Calculated properties

formula & symmetry & system & theory & remark & formation energy [eV] \\
\hline
Zn2HgCdS4 & P3m1 & neutral antisite Cd on the Hg sublattice (Cd(Hg)), vs. pure elements, 32 atoms/cell & PBE & - & -0.8 \\
Al3PAs2 & Imm2 & neutral As-on-P antisite, 30-atom cell, from the pure elements & SCAN & doubtful: it includes the strain energy of another functional's geometry & 0.3 \\
FeMg3F8 & Cmmm & neutral F monovacancy (V(F)) (site 3 of 3), vs. pure elements, 24 atoms/cell & PBEsol & - & 5.8 \\
TiZrHfN3 & P3m1 & neutral Ti monovacancy (V(Ti)), vs. pure elements, 24 atoms/cell & PBEsol & - & 3.6 \\
WTi3Si8 & C2 & neutral O interstitial defect (O(i)), vs. pure elements, 36 atoms/cell & PBEsol & - & -0.7 \\
Al4NiCoRu2 & R-3m & neutral antisite Al on the Co sublattice (Al(Co)), vs. pure elements, 32 atoms/cell & PET-OMat-S (machine-learned potential) & - & 1.4 \\
TiZrBa2O6 & Fm-3m & neutral antisite Ti on the Zr sublattice (Ti(Zr)), vs. pure elements, 40 atoms/cell & MACE-MPA-0 (machine-learned potential) & - & 0.7 \\
4H-zinc sulfide & - & neutral Zn self-interstitial (Zn(i)), 32-atom simulation cell, Zn-rich chemical potentials & r2SCAN+D3(BJ)-ATM & - & 3.5 \\
V2Co3Si4 & P-3m1 & neutral Si self-interstitial (Si(i)), vs. pure elements, 36 atoms/cell & r2SCAN & doubtful: it includes the strain energy of another functional's geometry & -1.7 \\
SiP (silicon phosphide) & - & neutral antisite Si on the P sublattice (Si(P)) (site 1 of 3) in a sheet, 36-atom simulation cell, P-rich chemical potentials & SCAN & doubtful: it includes the strain energy of another functional's geometry & 2.4 \\
SnO & - & neutral O vacancy in a sheet, 36-atom cell, O-rich & MACE-MPA-0 (machine-learned potential) & - & 2.9 \\
2H-MoS2 & P63/mmc & neutral Mo interstitial, 24-atom cell, S-rich & LDA & doubtful: it includes the strain energy of another functional's geometry & 5.6 \\
TaNbC2 & R-3m & neutral Nb vacancy, 28-atom cell, from the pure elements & r2SCAN+SOC & doubtful: it includes the strain energy of another functional's geometry & 3.9 \\
ordered Nb3Al0.5In0.5 & Pm-3 & neutral Al monovacancy (V(Al)), vs. pure elements, 32 atoms/cell & PBEsol & - & 4.2 \\
Al2Ga2As3Sb & R3m & neutral Ga monovacancy (V(Ga)) (next to 4 As), vs. pure elements, 32 atoms/cell & WC & doubtful: it includes the strain energy of another functional's geometry & 2.8 \\
BiSbS3 & C2 & neutral antisite Sb on the Bi sublattice (Sb(Bi)), vs. pure elements, 30 atoms/cell & LDA & doubtful: it includes the strain energy of another functional's geometry & 0.1 \\
ordered Ge0.125Si0.875 & I-42m & neutral Ge monovacancy (V(Ge)), 32-atom simulation cell, Ge-rich chemical potentials & PBE & - & 3.4 \\
Ga3PAsSb & Imm2 & neutral As monovacancy (V(As)), vs. pure elements, 30 atoms/cell & LDA & doubtful: it includes the strain energy of another functional's geometry & 3.3 \\
SnInNb6 & Pm-3 & neutral Sn monovacancy (V(Sn)), vs. pure elements, 32 atoms/cell & PET-OMat-S (machine-learned potential) & - & 3.9 \\
NiPt3Si4 & Pm & neutral Pt monovacancy (V(Pt)) (site 3 of 3), vs. pure elements, 32 atoms/cell & MACE-MPA-0 (machine-learned potential) & - & 1.9 \\
HfZrO4 & P-4m2 & neutral Zr interstitial, under -0.75% of biaxial strain in the (001) plane, 24-atom cell, from the pure elements & PBEsol & doubtful: it includes the strain energy of another functional's geometry & 3.8 \\
Li16Nb2N8O & R-3 & neutral N vacancy (site 1 of 2), 27-atom cell, from the pure elements & PET-OMat-S (machine-learned potential) & - & 3.8 \\
ordered In0.4Al0.6As & Cm & neutral antisite As on the Al sublattice (As(Al)) (site 3 of 3), vs. pure elements, 30 atoms/cell & PBE & doubtful: it includes the strain energy of another functional's geometry & 2.1 \\
zincblende aluminum antimonide & - & neutral Sb monovacancy (V(Sb)), 54-atom simulation cell, Sb-rich chemical potentials & r2SCAN & doubtful: it includes the strain energy of another functional's geometry & 3.9 \\